Computed values

Compound & Space group & Case & Theory & N(E) within ~0.4 eV of E$_F$ [states/eV per atom] \\
\hline
Sn$_4$Au$_3$Ba$_2$Ge & P$\bar{4}$m2, tetragonal & neutral gold vacancy defect (4-fold site), 30-atom supercell & DFT-LDA & 0.422 \\